Simulation summary

Within DD-PBE0 on HSE06 geometries, Mo incorporated on the Ge sublattice in tetragonal GeO2 (charge 0, spin 1, about D2h symmetry, nucleus: Mo with 6 O at 1.97 to 1.99 Å, part of the defect and with the most spin) (remark: not checked against measurements) is found to have a quadrupole coupling eQVzz/h of ⁹⁵Mo of 10.4 MHz.
Within PBEsol on HSE06 geometries, Mo incorporated on the Ga sublattice in β-Ga2O3 (charge +1, spin 1, on the Ga site with 6 O at a mean 2.00 Å, about C1 symmetry, nucleus: Mo with 6 O at 1.94 to 2.11 Å, part of the defect and with the most spin) (remark: not checked against measurements) is found to have a quadrupole coupling eQVzz/h of ⁹⁵Mo of 6.49 MHz.
Within r²SCAN on HSE06 geometries, interstitial Mo in 4H-SiC (P63mc) (4H polytype, charge +2, spin 1, about Cs symmetry, nucleus: Mo with 6 C at 2.13 to 2.30 Å and 6 Si at 2.20 to 2.57 Å, part of the defect and with the most spin) (remark: not checked against measurements; the ground state is unsure) is found to have a quadrupole coupling eQVzz/h of ⁹⁵Mo of -3.19 MHz.